According to vdW-DF2, HfCl4 adsorbed on bare Pt(111) (coverage 0.94 per nm², intact) has a shortest bond from adsorbate Hf to surface Pt of 2.85 Å.